Simulation summary

trigonal intermetallic Ru2PtAg (P3m1, #156), -3% equibiaxial strain in (0001) | PET-MAD-S 1.6 (machine-learned potential) | total energy per atom referenced to zero strain: 45.79 meV/atom | mean in-plane stress (negative in compression): -17.77 GPa
rhombohedral ordered AgCl0.5Br0.5 (R-3m, #166), (0001) plane strained biaxially by +3%, remaining dimensions unchanged | revPBE+D3(BJ) | total energy per atom referenced to zero strain: 11.63 meV/atom | mean in-plane stress (negative in compression): 2.612 GPa
trigonal ordered Cd0.5Zn0.5Te (P3m1, #156), ε_[11-20] = -0.75%, uniaxial | GGA-PBEsol | total energy per atom referenced to zero strain: 0.302 meV/atom | tension-positive uniaxial stress: -0.372 GPa
MgHgF4 (Cmmm), -1.6% biaxial strain in the (100) plane | LDA | total energy per atom referenced to zero strain: 6.294 meV/atom | mean in-plane stress (negative in compression): -4.300 GPa
cubic TiO2 (titanium oxide) (Fd-3m, #227), [001] axis strained by -2.4%, remaining dimensions unchanged | GFN1-xTB (tight binding) | total energy per atom referenced to zero strain: 3.223 meV/atom | tension-positive uniaxial stress: -2.054 GPa
CsK2 (P63/mmc), -3% biaxial strain in the (0001) plane, other dimensions held | MACE-MPA-0 (machine-learned potential) | total energy per atom referenced to zero strain: 6.695 meV/atom | mean in-plane stress (negative in compression): -0.410 GPa
HfZrTiN3 (C2/m), -0.5% biaxial strain in the (001) plane | PET-OMat-S (machine-learned potential) | total energy per atom referenced to zero strain: 0.833 meV/atom | mean in-plane stress (negative in compression): -2.339 GPa
1T-HfSe2, +3% equibiaxial strain in (0001) | PBE+D3(BJ) | total energy per atom referenced to zero strain: 17.75 meV/atom | mean in-plane stress (negative in compression): 3.769 GPa